According to r2SCAN+rVV10, CoHf6Br15 [No. 229] has a nearest neighbours (Co–Hf) of 2.44 Å and a nearest neighbours (Hf–Br) of 2.66 Å.
At the r2SCAN level, Y3HfAs4 [No. 65] shows an electrons per atom (filled shells, Y 4d) of 2.0, an electrons per atom (filled shells, Hf 5d) of 2.8, an electrons per atom (filled shells, As 4s) of 1.5, a band centre from the Fermi level (filled shells, As 4s) of -11.29 eV, an electrons per atom (filled shells, As 4p) of 3.9 and a band centre from the Fermi level (filled shells, As 4p) of -3.24 eV.
According to r2SCAN, Y2ScMg8 [No. 12] has a shear modulus of 20.3 GPa, a Young's modulus of 52.6 GPa, a Poisson ratio of 0.29, a density of 2.57 g/cm³, a hydrostatic bulk modulus of 42.3 GPa and a universal anisotropy index of 8.4.
At the r2SCAN+rVV10 level, Cs2Gd2Bi2S [I4/mmm] shows a states at the Fermi level of 0.24 per eV per atom.
At the HSE06 level, InPuSnBr6 [P-31c] shows a calculated least direct gap of 2.30 eV.
At the r2SCAN+rVV10 level, K3Au3Cl8 [C2/c] shows a formation energy of -1.3 eV per atom.
At the r2SCAN level, YZnF5 [No. 15] shows a mean electron effective mass of 0.59 electron masses.
At the r2SCAN level, paratellurite (TeO2) shows a shear modulus of 20.3 GPa, a Young's modulus of 52.1 GPa, a Poisson ratio of 0.28, a density of 5.86 g/cm³, a hydrostatic bulk modulus of 39.8 GPa and a universal anisotropy index of 9.4. Experiment gives it a shear modulus of 19 GPa (paratellurite, 298 K, isotropic average), a Young's modulus of 45 GPa, a Poisson's ratio of 0.303 (tetragonal, 293 K, Hill average from single-crystal constants, ultrasonic pulse), a density of 5.99 g/cm³ (paratellurite, 298 K) and a bulk modulus of 43.7 GPa (paratellurite, 298 K, adiabatic).
At the HSE06 level, glaserite-type K3LuV2O8 shows a calculated least direct gap of 5.11 eV and a calculated band gap with spin-orbit coupling of 4.98 eV.
According to r2SCAN, Rb3AuH6 [I4/mmm] has a calculated least direct gap with spin-orbit coupling of 2.49 eV.
According to r2SCAN, Y2Zr3Rh2 [No. 12] has a formation energy of -0.5 eV per atom.
At the r2SCAN shifted to the HSE06 gap level, La5AlSi2O13 [Pm] shows a refractive index at long wavelengths of 1.86, an electronic permittivity of 3.45, a refractive index at 589 nm of 1.88, a birefringence at long wavelengths of 0.004, a birefringence at 589 nm of 0.004 and a Abbe number of 51.
According to r2SCAN, ordered Cu3Ga0.5Al0.5 [No. 25] has an interband ε2 (3 eV) of 12 and an interband ε2 (5 eV) of 7.2.
According to r2SCAN, Mg2Rh5Ge [No. 55] has an absorption of a small sphere in water (400 to 700 nm) of 15 μm²/μm³ and an absorption of a small sphere in water (700 to 1350 nm) of 3.8 μm²/μm³.
At the r2SCAN+rVV10 level, K2Mg2InCl7 [No. 139] shows a calculated band gap of 4.4 eV.
At the r2SCAN level, Cu6ZnGe [P-6m2] shows a permittivity at 633 nm (ε1) of -16 and a permittivity at 633 nm (ε2) of 11.
At the r2SCAN level, Bi6TiO8(PO4)2 [C2] shows an electron mass (along b) of 1.1 m_e.
According to r2SCAN, SrPt2Al [No. 62] has a states at the Fermi level of 0.31 per eV per atom.
At the r2SCAN+rVV10 level, SrGe3Se4 [No. 6] shows a mean Bader charge (Sr) of 1.48 e, a mean Bader charge (Ge) of 0.64 e and a mean Bader charge (Se) of -0.85 e.
At the r2SCAN level, Ca3AuSn3Ge2 [No. 189] shows an electrons per atom (filled shells, Au 5d) of 9.7, a band centre from the Fermi level (filled shells, Au 5d) of -5.29 eV, an electrons per atom (filled shells, Sn 5s) of 1.6, a band centre from the Fermi level (filled shells, Sn 5s) of -7.35 eV, an electrons per atom (filled shells, Sn 5p) of 3.0 and a band centre from the Fermi level (filled shells, Sn 5p) of -3.28 eV.
According to r2SCAN, Ho4Rh7Ge6 [No. 229] has a nearest neighbours (Rh–Ge) of 2.55 Å and a nearest neighbours (Ho–Rh) of 2.94 Å.
At the r2SCAN+rVV10 level, Al4SnSe7 [No. 31] shows an electron density of states mass of 2.2 m_e, an effective density of conduction states at 300 K of 8.1e+19 per cm³, a distance to the next conduction band of 0.00 eV, a hole mass of 2.5 m_e, a hole density of states mass of 4.8 m_e and an effective density of valence states at 300 K of 2.7e+20 per cm³.
According to r2SCAN, BiIn2TeO8 [No. 65] has a mean Bader charge (Bi) of 2.26 e, a mean Bader charge (In) of 2.04 e, a mean Bader charge (Te) of 3.43 e and a mean Bader charge (O) of -1.22 e.
According to r2SCAN, BaMgZn2Ga2 [No. 164] has a plasma frequency of 4.60 eV, a rms Fermi velocity of 6.44 ×10⁵ m/s, a resistivity times mean free path of 15.9 ×10⁻¹⁶ Ω m², a lowest plasma frequency of 3.84 eV, a highest plasma frequency of 4.94 eV and a resistivity times mean free path along best axis of 14.4 ×10⁻¹⁶ Ω m².